Calculated properties

Al<sub>3</sub>Co<sub>6</sub>CrV<sub>2</sub> (space group Immm) was studied in r2SCAN+rVV10, where its formation energy equals -0.4 eV/atom.

Within PBE0+SOC, MoBa<sub>3</sub>O<sub>6</sub> (space group C2/m) (+1% (010) biaxial strain) is found to have a theoretical band gap of 4.0 eV.

Within PET-MAD-S 1.6 (machine-learned potential), NaK<sub>3</sub>N<sub>4</sub>Br<sub>2</sub> (space group Cm) (lattice parameters set to K<sub>3</sub>NaN<sub>4</sub>Cl<sub>2</sub> values) is found to have a lowest optical phonon at the zone centre (negative if imaginary) of 60.83 cm⁻¹.

Within LDA, Al<sub>5</sub>Ni<sub>4</sub>Ti (space group P4/mmm) is found to have a formation energy of -0.7 eV/atom.

AlGa<sub>2</sub>InSb<sub>4</sub> (space group P3m1) was studied in PET-MAD-S 1.6 (machine-learned potential), where its lowest optical phonon at the zone centre (negative if imaginary) equals 33.17 cm⁻¹.

Zn<sub>4</sub>ScBa (space group Pmmm) was studied in r2SCAN, where its theoretical band gap equals 0.0 eV.

copper aluminum ditelluride (CuAlTe<sub>2</sub>) (space group Pm) (1.5 GPa) was studied in r2SCAN+D3(BJ), where its change in volume equals -5.460 %.

Within HSE06, Ni<sub>6</sub>HfSb (space group P4/mmm) is found to have a density of states within about 0.2 eV of the Fermi level of 0.295 states/eV per atom.

CaSn2 (space group P-3m1) (+4.5% uniaxial strain along [11-20], other dimensions held) was studied in optPBE-vdW (remark: without LO-TO splitting), where its highest zone-center phonon equals 147 cm-1.

cadmium cyanamide (CdCN<sub>2</sub>) (space group R-3m) (strained +3.6% in shear between [11-20] and [1-100]) was studied in r2SCAN, where its static dielectric constant equals 11.

At<sub>2</sub>I (space group C2) was studied in rVV10 (remark: doubtful), where its hole mass (harmonic mean over directions) equals 1.787 m_e.

Within r2SCAN, Os<sub>2</sub>YLaGe<sub>2</sub>Si<sub>4</sub> (space group Amm2) (remark: without LO-TO splitting) is found to have a highest zone-center phonon of 453 cm-1.

RuMgAs (space group P-62m) was studied in r2SCAN, where its theoretical band gap equals 0.0 eV.

copper(II) selenide (CuSe) (space group Pmmn) (lattice parameters set to CuTe values) was studied in rVV10 (remark: doubtful), where its mean Fermi velocity equals 3.818 10⁵ m/s.

Within HSE06, tetragonal CuSrO<sub>2</sub> (+1.6% (001) biaxial strain) is found to have a lowest optical phonon at the zone centre (negative if imaginary) of 143.3 cm⁻¹.

Within SevenNet-0 (machine-learned potential), CsLaTi2O6 (space group C2/m) is found to have a shear modulus (Hill average) of 35.34 GPa, a Young's modulus (Hill average) of 93.37 GPa, a Poisson's ratio (Hill average) of 0.321, a longitudinal speed of sound in a polycrystal of 5.578 km/s, a transverse speed of sound in a polycrystal of 2.862 km/s and an elastic Debye temperature of 365.2 K.